Formula; Symmetry; System; Functional; Average isomer shift relative to CaSnO3 or SnO2 [mm/s]
BaPd6Sn4; P-6m2, #187; 119Sn Mössbauer effect; r²SCAN; 1.84
PdSn4P2; P2/m, #10; 119Sn Mössbauer effect; r²SCAN+rVV10; 2.21
Y3Rh2Sn7; Cmmm, #65; 119Sn Mössbauer effect; r²SCAN; 1.99
Sn3(PO4)2; C2/c; 119Sn Mössbauer spectrum; r²SCAN; 3.61
RbKSn2As2; P3m1, #156; 119Sn Mössbauer effect; r²SCAN+rVV10; 2.37
Ba3Cu2Sn7; Cmmm; 119Sn Mössbauer spectrum; r²SCAN; 2.33
AuSn5Te4; I4/mmm, #139; 119Sn Mössbauer effect; r²SCAN+rVV10; 3.18
Sn5Po6; C2/m; 119Sn Mössbauer spectrum; r²SCAN+rVV10; 3.07
Ce3Pb2Sn5; Cmmm; 119Sn Mössbauer spectrum; r²SCAN; 2.32
Mg4Ni3Sn8; P-4m2, #115; 119Sn Mössbauer effect; r²SCAN; 2.30
Pt4Sn5; P63/mmc, #194; 119Sn Mössbauer effect; r²SCAN; 1.87
CaAlSn2; I4/mmm; 119Sn Mössbauer spectrum; r²SCAN; 2.20
Ba2CuGa3Sn4; P-4m2, #115; 119Sn Mössbauer effect; r²SCAN; 2.15
Sn3As2P; I4/mmm, #139; 119Sn Mössbauer effect; r²SCAN; 2.51
SnP2N4; Cmm2; 119Sn Mössbauer spectrum; r²SCAN; 3.09
Ca2Ir2AlSn3; Cm, #8; 119Sn Mössbauer effect; r²SCAN; 1.74
AgAuSn4; I-4m2, #119; 119Sn Mössbauer effect; r²SCAN; 2.54
CaLa2Rh4Sn3; P-4m2, #115; 119Sn Mössbauer effect; r²SCAN; 1.69
BaZnSnS4; Fdd2, #43; 119Sn Mössbauer effect; r²SCAN+rVV10; 1.32
SrCo2Sn8; Cccm, #66; 119Sn Mössbauer effect; r²SCAN; 2.27
SrPdSn4; Cmcm, #63; 119Sn Mössbauer effect; r²SCAN; 2.42
Ba2Pt4AgSn3; P-4m2; 119Sn Mössbauer spectrum; r²SCAN; 1.80
SrZn2Sn2; P21/m, #11; 119Sn Mössbauer effect; r²SCAN; 2.02
BaAu4Sn4; C2/m, #12; 119Sn Mössbauer effect; r²SCAN; 2.29